At the r²SCAN+rVV10 level, NaScTiPbO6 [R3] shows a mean electron mass of 1.02 m_e.
At the r²SCAN+D3(BJ) level, monoclinic LaNbS4 [P2/c, #13] shows a mean electron mass of 1.19 m_e.